Calculated properties

formula & symmetry & functional & remark & formation energy [eV per atom] \\
\hline
cubic Co$_{7}$Sn & No. 225 & OFR2 & - & 0.14 \\
tetragonal Sc$_{3}$CoIn$_{2}$ & No. 123 & PBEsol & - & -0.46 \\
rhombohedral CaBiO$_{3}$ & No. 148 & r2SCAN & - & -2.00 \\
cubic Sr$_{2}$RuAlO$_{6}$ & No. 225 & MACE-MPA-0 (machine-learned potential) & not the ground state & -2.45 \\
Ba3Tl2O6 & I4/mmm & LAK & - & -1.97 \\
Be2Zn3Te5 & R3m & HSE06 & doubtful: it includes the strain energy of another functional's geometry & -0.53 \\
Au3RhTiHf & P4mm & r2SCAN & - & -0.66 \\
BaPtGe2 & R-3m & PBEsol & - & -0.73 \\
monoclinic HgAlGaSe$_{2}$Te$_{2}$ & No. 5 & MS0 & doubtful: it includes the strain energy of another functional's geometry & -0.51 \\
hexagonal Sc$_{3}$Co$_{2}$Ag$_{3}$ & No. 189 & MS-PBEl & - & -0.23 \\
tetragonal TaW$_{2}$Mo$_{5}$ & No. 131 & PBEsol & - & -0.08 \\
tetragonal Ni$_{5}$CuP & No. 123 & r2SCAN & - & -0.20 \\
rhombohedral Sc$_{2}$YAlO$_{6}$ & No. 148 & MS2 & doubtful: it includes the strain energy of another functional's geometry & -3.49 \\
Fe5Pb & P-3m1 & BEEF-vdW & - & 0.25 \\
rhombohedral CrFe$_{5}$Pt & No. 160 & r2SCAN & doubtful & 0.13 \\
trigonal BaScIrO$_{6}$ & No. 149 & BEEF-vdW & - & -1.97 \\